Simulation summary

cubic BN (F-43m) with O on 6.25% of the N sites (5.3×10²¹ cm⁻³), periodic array of neutral dopants, at the undoped r2SCAN lattice, no spin-orbit coupling
functional: TASK on r2SCAN geometries
remark: not checked against measurements
Bloch spectral weight of the unfolded band at the Fermi level EF: 70 %
fraction of the band's weight on oxygen at the Fermi surface: 8.5 %
pre-doping band weight on the replaced atom at EF: 2.1 %